Relaxed structures from a DFT study of atomic Cl adsorbed on Al/Cu-terminated η2-CuAl(001) (axes b < c < a)

They can include metastable forms and reference structures, such as a clean host or a free molecule. Learned potentials proposed many of the starting structures, and made any amorphous part.

A slab (Al60ClCu55), relaxed in rev-vdW-DF2 with the first 80 atoms held:
116
Lattice="11.861 0 0 -5.7262 10.3872 0 0 0 27.5" pbc="T T F"
Al 3.222 1.439 6
Cu 5.719 1.651 6.026
Al -0.295 3.516 6
Cu 2.202 3.728 6.026
Al 8.048 5.594 6
Cu -1.315 5.806 6.026
Al 4.531 7.671 6
Cu 7.028 7.883 6.026
Al 1.013 9.749 6
Cu 3.511 9.961 6.026
Al 8.217 1.863 6.053
Al 4.699 3.94 6.053
Al 1.182 6.018 6.053
Al -2.335 8.095 6.053
Al 6.008 10.173 6.053
Cu 1.074 1.818 7.314
Cu 9.417 3.895 7.314
Cu 5.9 5.973 7.314
Cu 2.382 8.05 7.314
Cu -1.135 10.128 7.314
Cu 10.333 1.429 7.399
Cu 6.815 3.507 7.399
Cu 3.298 5.584 7.399
Cu -0.219 7.662 7.399
Cu -3.737 9.739 7.399
Al 5.745 1.694 8.638
Al 2.228 3.772 8.638
Al -1.29 5.849 8.638
Al 7.054 7.926 8.638
Al 3.536 10.004 8.638
Al 2.954 0.985 8.86
Al -0.563 3.063 8.86
Al 7.78 5.14 8.86
Al 4.263 7.217 8.86
Al 0.745 9.295 8.86
Al 0.163 0.276 9.083
Al 8.507 2.353 9.083
Al 4.989 4.431 9.083
Al 1.472 6.508 9.083
Al -2.046 8.586 9.083
Cu 7.436 0.541 10.321
Cu 3.919 2.618 10.321
Cu 0.401 4.696 10.321
Cu -3.116 6.773 10.321
Cu 5.227 8.851 10.321
Cu 4.834 0.152 10.406
Cu 1.317 2.229 10.406
Cu -2.201 4.307 10.406
Cu 6.143 6.384 10.406
Cu 2.625 8.462 10.406
Al 9.552 0.107 11.668
Cu 0.189 0.319 11.694
Al 2.686 0.531 11.72
Al 6.035 2.185 11.668
Cu 8.532 2.397 11.694
Al -0.832 2.608 11.72
Al 2.517 4.262 11.668
Cu 5.015 4.474 11.694
Al 7.512 4.686 11.72
Al -1 6.34 11.668
Cu 1.497 6.551 11.694
Al 3.995 6.763 11.72
Al -4.518 8.417 11.668
Cu -2.02 8.629 11.694
Al 0.477 8.841 11.72
Cu 7.404 0.486 12.982
Cu 3.886 2.564 12.982
Cu 0.369 4.641 12.982
Cu -3.148 6.718 12.982
Cu 5.195 8.796 12.982
Cu 4.802 0.097 13.067
Cu 1.284 2.175 13.067
Cu -2.233 4.252 13.067
Cu 6.111 6.33 13.067
Cu 2.593 8.407 13.067
Al 0.214 0.362 14.305
Al 8.557 2.44 14.305
Al 5.04 4.517 14.305
Al 1.523 6.595 14.305
Al -1.995 8.672 14.305
Al 5.785 1.762 14.536
Al 2.266 3.842 14.534
Al 7.097 7.994 14.534
Al 3.577 10.072 14.536
Al -1.273 5.878 14.591
Al -0.512 3.09 14.736
Al 7.779 5.198 14.737
Al 0.78 9.354 14.749
Al 2.989 1.037 14.76
Al 4.292 7.273 14.76
Cu -0.292 7.537 16.033
Cu 10.251 1.299 16.072
Cu 6.742 3.371 16.072
Cu 3.218 5.452 16.074
Cu -3.812 9.604 16.074
Cu 7.707 0.998 16.194
Cu 4.177 3.064 16.184
Cu 0.638 5.152 16.174
Cu -2.83 7.2 16.174
Cu 5.494 9.291 16.184
Al 0.591 1.01 17.109
Al 8.968 3.132 17.112
Al 5.428 5.159 17.109
Al 1.886 7.222 17.134
Al -1.619 9.292 17.134
Cu -0.466 3.243 17.224
Cu 7.893 5.311 17.225
Cu 3.048 1.148 17.266
Al 5.518 1.312 17.308
Al 1.994 3.413 17.314
Cu 4.362 7.377 17.266
Al 6.854 7.548 17.314
Cu 0.843 9.459 17.25
Al 3.312 9.62 17.308
Al -1.448 5.579 17.602
Cl -1.047 6.258 19.627

A slab (Al60ClCu55), relaxed in rev-vdW-DF2 with the first 80 atoms held:
116
Lattice="11.861 0 0 -5.7262 10.3872 0 0 0 27.5" pbc="T T F"
Al 3.222 1.439 6
Cu 5.719 1.651 6.026
Al -0.295 3.516 6
Cu 2.202 3.728 6.026
Al 8.048 5.594 6
Cu -1.315 5.806 6.026
Al 4.531 7.671 6
Cu 7.028 7.883 6.026
Al 1.013 9.749 6
Cu 3.511 9.961 6.026
Al 8.217 1.863 6.053
Al 4.699 3.94 6.053
Al 1.182 6.018 6.053
Al -2.335 8.095 6.053
Al 6.008 10.173 6.053
Cu 1.074 1.818 7.314
Cu 9.417 3.895 7.314
Cu 5.9 5.973 7.314
Cu 2.382 8.05 7.314
Cu -1.135 10.128 7.314
Cu 10.333 1.429 7.399
Cu 6.815 3.507 7.399
Cu 3.298 5.584 7.399
Cu -0.219 7.662 7.399
Cu -3.737 9.739 7.399
Al 5.745 1.694 8.638
Al 2.228 3.772 8.638
Al -1.29 5.849 8.638
Al 7.054 7.926 8.638
Al 3.536 10.004 8.638
Al 2.954 0.985 8.86
Al -0.563 3.063 8.86
Al 7.78 5.14 8.86
Al 4.263 7.217 8.86
Al 0.745 9.295 8.86
Al 0.163 0.276 9.083
Al 8.507 2.353 9.083
Al 4.989 4.431 9.083
Al 1.472 6.508 9.083
Al -2.046 8.586 9.083
Cu 7.436 0.541 10.321
Cu 3.919 2.618 10.321
Cu 0.401 4.696 10.321
Cu -3.116 6.773 10.321
Cu 5.227 8.851 10.321
Cu 4.834 0.152 10.406
Cu 1.317 2.229 10.406
Cu -2.201 4.307 10.406
Cu 6.143 6.384 10.406
Cu 2.625 8.462 10.406
Al 9.552 0.107 11.668
Cu 0.189 0.319 11.694
Al 2.686 0.531 11.72
Al 6.035 2.185 11.668
Cu 8.532 2.397 11.694
Al -0.832 2.608 11.72
Al 2.517 4.262 11.668
Cu 5.015 4.474 11.694
Al 7.512 4.686 11.72
Al -1 6.34 11.668
Cu 1.497 6.551 11.694
Al 3.995 6.763 11.72
Al -4.518 8.417 11.668
Cu -2.02 8.629 11.694
Al 0.477 8.841 11.72
Cu 7.404 0.486 12.982
Cu 3.886 2.564 12.982
Cu 0.369 4.641 12.982
Cu -3.148 6.718 12.982
Cu 5.195 8.796 12.982
Cu 4.802 0.097 13.067
Cu 1.284 2.175 13.067
Cu -2.233 4.252 13.067
Cu 6.111 6.33 13.067
Cu 2.593 8.407 13.067
Al 0.214 0.362 14.305
Al 8.557 2.44 14.305
Al 5.04 4.517 14.305
Al 1.523 6.595 14.305
Al -1.995 8.672 14.305
Al 5.77 1.783 14.519
Al 2.266 3.844 14.541
Al -1.256 5.912 14.539
Al 7.09 7.997 14.534
Al 3.581 10.021 14.563
Al -0.523 3.122 14.728
Al 0.738 9.334 14.72
Al 2.981 1.035 14.761
Al 7.806 5.184 14.774
Al 4.318 7.263 14.776
Cu 7.67 0.927 16.02
Cu 10.253 1.32 15.97
Cu 6.77 3.332 16.121
Cu 3.215 5.467 16.09
Cu -0.299 7.519 16.07
Cu -3.818 9.592 16.077
Cu 4.181 3.068 16.188
Cu 0.66 5.147 16.187
Cu -2.86 7.182 16.195
Cu 5.467 9.326 16.24
Al 0.576 0.998 17.101
Al 5.415 5.159 17.112
Al 1.915 7.283 17.123
Al -1.614 9.3 17.11
Cu -0.481 3.205 17.217
Cu 0.846 9.461 17.215
Cu 3.051 1.142 17.258
Al 5.54 1.306 17.282
Al 1.991 3.387 17.304
Cu 7.879 5.223 17.297
Al -1.551 5.385 17.289
Cu 4.341 7.441 17.297
Al 6.825 7.525 17.301
Al 8.888 2.833 17.42
Al 3.329 9.83 17.519
Cl 9.002 1.162 19.244
